PBEsol predicts that monoclinic Ba3PbS4O12 (Pm, No. 6) has a ΔH_mix relative to PbSO3 (Pnma) and BaSO3 (Pnma) of 2.697 meV per atom.